The neutral iron vacancy in rhombohedral Fe2Ir3 [R-3m] was studied in DFT-r2SCAN, where its net moment change per monovacancy (ΔM_vac) equals 2.58 Bohr magnetons.
A neutral S vacancy in Sc3InS6 [C2/c] was studied in DFT-r2SCAN, where its net moment change per monovacancy (ΔM_vac) equals 0.00 Bohr magnetons.